Task: estimate the HSE06 ΔSCF on r2SCAN+rVV10 geometries result for a Hf atom (in C9H24HfN3; bonded to 3 N, and to 2 O of the surface) of the adsorbed product of the step O-H* + Hf(NEtMe)4 → O-Hf(NEtMe)3* + HNEtMe on hydroxylated monoclinic HfO2(-111), with 2.3 terminal OH and 2.3 bridging OH per nm² (coverage 0.76 per nm²) (remark: its lab check passed, but had no case like this; the product may have lower forms; less sure for a transition metal in a compound).
Answer: Hf 4f7/2 chemical shift referenced to the substrate's own Hf 4f7/2 line -0.68 eV

Q: What does r2SCAN give for an O atom (bonded to 2 Ga and 1 Zn; 3.16 Å from the defect) at an O vacancy (charge +2; the missing O was bonded to 1 In, 2 Ga and 1 Zn; nearest metals In at 2.2 Å, Zn at 2.4 Å, Ga at 2.5 Å, Ga at 2.8 Å and In at 3.1 Å) in InGaZnO4 quenched into the amorphous state at 3 K ps⁻¹ (remark: not checked against measurements; a learned potential made the glass; without the cell's charged background, about 0.2 eV higher per unit of positive charge; with the core hole its sign may differ)?
A: The O 1s XPS binding energy shift (initial-state approximation) referenced to the mean of all O sites in the defect-free film is 0.35 eV and the ΔEB(O 1s, initial state) with respect to the same site in the defect-free cell is 0.17 eV.

Q: What does PBEsol on HSE06 geometries give for substitutional iron on the zirconium site (FeZr) in baddeleyite (zirconia) (charge state +1, total spin 5/2, approximate point group C1) (remark: not a gapped ground state in this method)?
A: The total spin population on the Fe atoms is 3.23 electrons, the total spin population on the O atoms is 1.75 electrons and the total spin population on the Zr atoms is 0.02 electrons.

Q: What does transition-state theory on rev-vdW-DF2//r2SCAN+rVV10 give for SiHCl3 adsorbed on adsorbate-free Ge(100) with p(2×2) dimer buckling (in-plane cell area 1.28 nm², pressure of the gas 10 Pa) (remark: this method missed its lab check on desorption)?
A: The base-10 logarithm of the equilibrium fractional coverage of the intact adsorbate at 250 °C, without reactions is -8.8.